r2SCAN+rVV10 with HSE06 band edges predicts that 1L-MoSTe/1L-WSSe (remark: this method failed a lab check: barrier for holes) has a band offset VBM(WSSe) − VBM(MoSTe) of -0.444 eV.
r2SCAN+rVV10 gives cubic CoSi₂(111) covered by cubic BaF₂(111) (remark: this method missed its lab check) a bulk static dielectric constant of the film material along the film normal of 7.33 and a bulk high-frequency dielectric constant of the film material along the film normal of 2.30.
DFT (r2SCAN) predicts that the interface between Ag₃In and 6H-SiC(0001) has a specific interface energy γi of 1.79 J/m2.
a dielectric-dependent hybrid with spin–orbit coupling predicts that the BaZrₓSn₁₋ₓO₃ (x = 0.5)/SrZrO₃ heterojunction on a (001) BaZr₀.₅Sn₀.₅O₃ substrate has a band offset VBM(BaZr₀.₅Sn₀.₅O₃) − VBM(SrZrO₃) of 0.023 eV, a calculated energy gap of BaZr₀.₅Sn₀.₅O₃ of 6.434 eV and a calculated energy gap of SrZrO₃ of 5.868 eV.
r2SCAN+rVV10 with HSE06 band edges predicts that Fm-3m CoO(100) on P-4m2 InGaAs2(001) [zincblende (100)] has a band offset VBM(CoO) − VBM(InGaAs₂) of -1.33 eV and a band offset CBM(CoO) − CBM(InGaAs₂) of 1.72 eV.
r2SCAN+rVV10 gives the Bi₂O₃(010) (bismite type)–Na(110) interface (remark: the interface didn't stay intact) an interlayer distance at the interface of -1.63 Å.
r2SCAN+rVV10 predicts that orthorhombic BiTaO₄(100) covered by monoclinic GdNbO₄(110) has an interfacial work of separation of 1.37 J/m2, a shortest nearest-neighbor distance across the interface of 2.33 Å and an interface dipole barrier of -0.98 eV.
r2SCAN with HSE06 band edges predicts that the interface between ScGa and InP(100) (remark: this method failed its lab check) has an electron Schottky barrier of 0.22 eV and a hole Schottky barrier of 1.12 eV.
r2SCAN+rVV10 predicts that I-42d CuInS2(110) on F-43m BeTe(110) (remark: this method missed its lab check) has a band offset CBM(CuInS₂) − CBM(BeTe) of -1.78 eV.
HSE06 with spin–orbit coupling predicts that Al0.125Ga0.875As0.1875Sb0.8125/InAs on InAs(110) has a band offset CBM(InAs) − CBM(Al₀.₁₂₅Ga₀.₈₇₅As₀.₁₈₇₅Sb₀.₈₁₂₅) of -0.748 eV, a band offset VBM(Al₀.₁₂₅Ga₀.₈₇₅As₀.₁₈₇₅Sb₀.₈₁₂₅) − VBM(InAs) of 0.494 eV, a calculated energy gap of Al₀.₁₂₅Ga₀.₈₇₅As₀.₁₈₇₅Sb₀.₈₁₂₅ of 0.554 eV and a calculated energy gap of InAs of 0.300 eV.
r2SCAN+rVV10 gives rhombohedral Ba₃As₂O₈(0001) covered by cubic TmAu(111) a shortest nearest-neighbor distance across the interface of 2.25 Å and an interface dipole barrier of 2.70 eV.
r2SCAN+rVV10 gives Fm-3m HgF2(111) on P-3m1 La2O3(0001) an interfacial work of separation of 1.44 J/m2, a shortest nearest-neighbor distance across the interface of 2.26 Å and an interface dipole barrier of 0.57 eV.